| formula | system | theory | remark | result |
|---|---|---|---|---|
| amorphous MoO3 with 4.1 OH per nm² (a model of molybdenum's native oxide), carrying the product of O-H* + Ru(tmm)(CO)3 → O-Ru(CO)3(tmm·H)* | reaction Ru(CO)3(tmm·H)* + H2 → Ru(CO)2(tmm·H)(H2)* + CO, 1.46 nm² cell | optB88-vdW//r2SCAN+rVV10 | not checked against measurements; one patch of a glass that a learned potential made; the ligand could probably leave far faster unaided | transition-state energy relative to the adsorbed state 1.49 eV; TS energy relative to separated reactants 1.27 eV |
| Cu2O(100) with 5.6 bridging OH per nm² (a model of copper's native oxide), carrying the product of Mo(C6H6)2 → C12H11Mo* + H* (by C-H scission) | reaction Mo(C6H6)(C6H5)* + H2 → Mo(C6H5)(H2)* + C6H6 (with the co-reactant's H-H bond parted), 1.43 nm² cell | rev-vdW-DF2//r2SCAN+rVV10 | not checked against measurements; a higher saddle may lie on the way; a lower path may exist; an approximate top, which may be no true saddle; an unconfirmed saddle; the precursor's own reaction is doubtful | transition-state energy relative to the adsorbed state 1.38 eV; TS energy relative to separated reactants 1.27 eV |
| bare (110) face of tungsten | reaction C7H18NSi* + H2O → SiMe3(NEt2) + OH* at a full inhibitor layer of (diethylamino)trimethylsilane (bound by SiMe3(NEt2) → SiC7H18N* + ½ H2; 2.0 per nm²), 1.48 nm² cell | RPBE//r2SCAN+rVV10 | r2SCAN+rVV10 missed its lab check on layers' densities and losses | transition-state energy relative to the adsorbed state 0.80 eV; TS energy relative to separated reactants 1.19 eV; reaction energy from the separated reactants to the adsorbed products -1.41 eV; reaction energy including product desorption, relative to the separated reactants -2.44 eV; net reaction energy with reactants and products at infinite separation and the surface annealed -2.43 eV; product desorption energy -1.03 eV |
| hydrogen-terminated silicon (110) surface with one H atom on each topmost Si | reaction Si-H* + Ge2H6 → Si-GeH3* + GeH4, 1.25 nm² cell | rev-vdW-DF2//r2SCAN+rVV10 | r2SCAN+rVV10 missed its lab check on barriers; a lower path may exist | transition-state energy relative to the adsorbed state 2.31 eV; TS energy relative to separated reactants 2.06 eV |
| amorphous Si3N4 with 4.3 F and 4.3 NH per nm² | reaction F* + Hf(OtBu)4 → OtBu* + HfF(OtBu)3 (Hf(OtBu)4 = tetrakis(tert-butoxo)hafnium), 1.16 nm² cell | rev-vdW-DF2//r2SCAN+rVV10 | r2SCAN+rVV10 missed its lab check on barriers; crowded by its periodic images; its edge-sharing tetrahedra may be unusually reactive; one patch of a glass that a learned potential made; the slab has a lower form | transition-state energy relative to the adsorbed state 1.30 eV; TS energy relative to separated reactants 0.21 eV |
| α-cristobalite SiO₂(101) (Si-H coverage 4.9 nm⁻²) | reaction Si-H* + Mo(PhEt)2 → Si-Mo(PhEt)(PhEt·H)* (Mo(PhEt)2 = bis(ethylbenzene)molybdenum), 1.63 nm² cell | optB88-vdW//r2SCAN+rVV10 | r2SCAN+rVV10 missed its lab check on barriers; a lower path may exist; the saddle may be that of another motion | transition-state energy relative to the adsorbed state 1.70 eV; TS energy relative to separated reactants 0.88 eV |
| amorphous WO3 with 4.1 OH per nm² (a model of tungsten's native oxide), carrying the product of O-H* + Ru(C6H6)(chd) → O-Ru(C6H6)(chd·H)* | reaction Ru(C6H6)(chd·H)* + H2 → Ru(chd·H)(H2)* + C6H6 (with the co-reactant's H-H bond parted), 1.46 nm² cell | rev-vdW-DF2//r2SCAN+rVV10 | not checked against measurements; a higher saddle may lie on the way; a lower path may exist; an unconfirmed saddle; one patch of a glass that a learned potential made | transition-state energy relative to the adsorbed state 0.42 eV; TS energy relative to separated reactants 0.33 eV |
| amorphous HfO₂ with 6.7 OH groups per square nanometer and the Mo(CO)₅ adsorbate left when Mo(CO)₆ reacts and CO leaves | reaction Mo(CO)5* + H2 → Mo(CO)4(H2)* + CO, 1.19 nm² cell | optB88-vdW//r2SCAN+rVV10 | not checked against measurements; one patch of a glass that a learned potential made; the ligand could probably leave far faster unaided | transition-state energy relative to the adsorbed state 1.21 eV; TS energy relative to separated reactants 1.08 eV |
| bare TiN(100) surface | reaction [C4H9S]* + RuCpEt(CO)2 → [C4H9S]Ru(C5H5)Et(CO)* + CO (RuCpEt(CO)2 = dicarbonyl(cyclopentadienyl)(ethyl)ruthenium) at a full inhibitor layer of butanethiol (bound by BuSH → C4H9S* + ½ H2; 5.6 per nm²), less one molecule per cell,, 1.78 nm² cell | optB88-vdW//r2SCAN+rVV10 | not checked against measurements; a higher saddle may lie on the way; from a constrained structure, not a true saddle; its electronic state is in doubt; the reference layer relaxed to a lower form | transition-state energy relative to the adsorbed state 3.29 eV |
| wurtzite-type CoO(0001) surface with a bridging OH coverage of 5.7 nm⁻² (model of the native oxide of Co) | reaction O-H* + HfCp2Me2 → O-Hf(C5H5)2Me* + CH4 (HfCp2Me2 = bis(cyclopentadienyl)dimethylhafnium), 1.40 nm² cell | rev-vdW-DF2//r2SCAN+rVV10 | r2SCAN+rVV10 missed its lab check on barriers; an approximate top, which may be no true saddle; the saddle covers only part of the step; this method nearly closes the oxide's gap | transition-state energy relative to the adsorbed state 0.37 eV; TS energy relative to separated reactants -0.27 eV |
| bare W-terminated (0001) surface of WC | reaction Ru(tmm)(CO)3 → Ru(tmm)(CO)2* + CO* (Ru(tmm)(CO)3 = tricarbonyl(trimethylenemethane)ruthenium), 0.88 nm² cell | optB88-vdW//r2SCAN+rVV10 | r2SCAN+rVV10 missed its lab check on barriers; a lower path may exist; the adsorbed molecule has a nearly broken bond | transition-state energy relative to the adsorbed state 0.35 eV |
| bare noncrystalline Al₂O₃ | reaction Ru(PhEt)(Et-chd) → Ru(PhEt)* + Et-chd (Ru(PhEt)(Et-chd) = (1-ethyl-1,4-cyclohexadiene)(ethylbenzene)ruthenium), 1.11 nm² cell | rev-vdW-DF2//r2SCAN+rVV10 | r2SCAN+rVV10 missed its lab check on barriers; a higher saddle may lie on the way; a lower path may exist; crowded by its periodic images; includes a rearrangement of the surface; one patch of a glass that a learned potential made; the saddle may be that of another motion | transition-state energy relative to the adsorbed state 2.01 eV |
| amorphous Ta₂O₅ with 4.7 OH/nm² after O-H* + Ru(cymene)(chd) → O-Ru(cymene)(chd·H)* | reaction Ru(cymene)(chd·H)* + H2 → RuH(cymene)* + chd·H2, 1.27 nm² cell | HSE06-D3(BJ)//r2SCAN+rVV10 | not checked against measurements; a higher saddle may lie on the way; a lower path may exist; one patch of a glass that a learned potential made; other bonds change too; the saddle may be that of another motion; the slab has a lower form | transition-state energy relative to the adsorbed state 1.06 eV; TS energy relative to separated reactants 0.91 eV; largest barrier from a minimum on the path itself 1.39 eV |
| bare (0001) face of ruthenium | reaction Mn(EtCp)2 → C14H17Mn* + H* (by C-H scission; Mn(EtCp)2 = bis(ethylcyclopentadienyl)manganese), 1.01 nm² cell | optB88-vdW//r2SCAN+rVV10 | r2SCAN+rVV10 missed its lab check on barriers; crowded by its periodic images; the adsorbed molecule has a nearly broken bond | transition-state energy relative to the adsorbed state 0.31 eV |
| bare TiSi₂ (C54) (001) | reaction C5H13O2Si* + H2O → C5H14O3Si + H* at a full inhibitor layer of trimethoxy(propyl)silane (bound by Si(nPr)(OMe)3 → SiC5H13O2* + CH3O*; 1.3 per nm²), 1.57 nm² cell | rev-vdW-DF2//r2SCAN+rVV10 | r2SCAN+rVV10 missed its lab check on layers' densities and losses; a higher saddle may lie on the way; other bonds change too; the slab has a lower form | transition-state energy relative to the adsorbed state 0.93 eV; TS energy relative to separated reactants 0.13 eV |
| bare (110) face of molybdenum | reaction MoCl5 → MoCl4* + Cl* at a full inhibitor layer of phenylphosphonic acid (bound by PhPO3H2 → PC6H6O3* + ½ H2; 2.0 per nm²), 1.54 nm² cell | rev-vdW-DF2//r2SCAN+rVV10 | not checked against measurements; from a constrained structure, not a true saddle; the adsorbed precursor is ionized, so this holds only at about one per cell; the inhibitors move aside, over an unknown barrier | transition-state energy relative to the adsorbed state 1.35 eV |